Simulation summary

crystal & symmetry & case & experiment & theory & remark & result \\
\hline
MoO2 & Pa-3 & - & - & optB88-vdW & - & calculated VBM–CBM gap 0.0 eV \\
Al5CuFeLa & Imm2 & +6.75% [001]/[010] shear strain & - & r2SCAN & - & DOS within ~0.2 eV of E_F 0.477 states/eV per atom; elastic strain energy 13.39 meV atom⁻¹; shear stress component 3.620 GPa \\
H3CdSI3 & P1 & - & - & HLE16 & doubtful & harmonic mean of the directional hole effective masses 1.600 mₑ \\
α-NiS & - & - & a = 9.616 Å (hexagonal), density 5.5 g/cm³ (NiAs type) & r2SCAN & - & lattice constant a 3.413 Å; c lattice constant 5.212 Å; crystal density 5.733 g cm⁻³; mean nearest-neighbor separation 2.362 Å; shortest Ni–X distance (X in the first shell) 2.362 Å; longest center-to-vertex distance in the Ni coordination polyhedron 2.606 Å \\
PtV3B4 & Pmmm & - & - & PBEsol & - & E_f -0.7 eV/atom \\
Hf2S & P63/mmc & uniaxial strain ε = -1.6% along [1-100] & - & HSE12s+SOC & - & calculated VBM–CBM gap 0.0 eV \\
InKBr3 & R3 & - & - & PET-MAD-S 1.6+D3(BJ) (machine-learned potential) & - & C44 9.79 GPa; Poisson's ratio (Voigt–Reuss–Hill average) 0.328; longitudinal sound velocity v_l (polycrystalline) 2.707 km s⁻¹; polycrystalline shear wave velocity 1.369 km s⁻¹; θ_D from elastic constants 139.9 K \\
CoMn2S2O4 & Cm & - & - & LDA & doubtful & spin polarization around the Fermi energy 67.77 % \\
Mo4Ti3 & I4/mmm & - & - & MS-PBEl & - & DOS within ~0.2 eV of E_F 1.026 states/eV per atom \\
CdPb3Se4 & Amm2 & at a pressure of 4 GPa & - & M08-SO & - & absorption edge at α = 10 μm⁻¹ 3.523 eV; reflectivity at 589 nm 30.82 %; refractive index at a wavelength of 193 nm 1.929; absorption index k at 193 nm 3.163 \\
AlB2-type TiB2 & P6/mmm & - & formation enthalpy -71 kcal/mol, or -1.03 eV/atom (C32, hexagonal) & HSE06 & doubtful: it includes the strain energy of another functional's geometry & E_f -1.2 eV/atom \\
Nb2TaTi3GeSi2 & Amm2 & - & - & HSE06 & - & calculated VBM–CBM gap 0.0 eV \\
Ga4AlInN6 & Cmmm & +0.8% uniaxial strain along [001] & - & GFN1-xTB (tight binding) & - & minimum optical phonon frequency ω_min at the Γ point (imaginary modes negative) -62.53 cm^-1 \\
Ni5Co & C2/m & - & - & LDA & - & DOS within ~0.2 eV of E_F 1.340 states/eV per atom; spin polarization around the Fermi energy -74.75 %; max. atomic spin moment m_s 1.668 Bohr magnetons \\
Pd9Fe2Mg & I4/mmm & I4/mmm configuration, 56% heteroatomic pairs & - & EAM (force field) & - & volume per atom 15 Å³ per atom \\
W3VS6Se2 & P3m1 & - & - & r2SCAN & - & net spin moment 0.1 μ_B/atom \\